Compound  Symmetry  System  Method  Remark  Result
C1 Cd2 K4 S2  No. 123  at 1 GPa  GGA-PBE  -  unit-cell parameter a 4.934 Å; lattice constant c 9.885 Å; density 3.156 g/cm^3; average nearest-neighbour interatomic distance 2.867 Å; smallest first-neighbour distance of sulfur 3.065 Å; first-shell S bond distance (max.) 3.069 Å
hafnium niobium carbide (HfNbC2)  No. 227  -  GGA-PBE  -  E_form -0.8 eV/atom
Mo2 S1 Se2 Te1  No. 156  +1% biaxial strain in the (0001) plane  HSE06@PBE  -  computed VBM–CBM gap 0.8 eV
alpha-BaSnP2O8  -  -  GGA-PBE  without LO-TO splitting  ω_max(Γ) 1129 cm^-1
hafnium tungsten vanadium oxide (HfWV2O8)  No. 35  -  PET-OMat-S (machine-learned potential)  -  lowest zone-center optical phonon frequency (negative if imaginary) 117.1 cm^-1
cesium barium bromide (CsBaBr3)  No. 62  -  MACE-MPA-0 (machine-learned potential)  -  modulus of rigidity (Hill average) 5.36 GPa; VRH-averaged elastic modulus E 14.04 GPa; Hill-averaged Poisson ratio 0.309; longitudinal sound speed in the polycrystalline material 2.239 km/s; transverse acoustic velocity v_T in polycrystalline form 1.178 km/s; θ_D from the mean sound velocity 111.2 K
SnSi2  I-4m2  -1.6% biaxial strain in the (110) plane  r²SCAN  without LO-TO splitting  ω_max(Γ) 450 cm^-1
molybdenum chromium bismuth oxide (MoCr2BiO8)  No. 12  -  PBE+U  -  magnetization M 0.4 μB per atom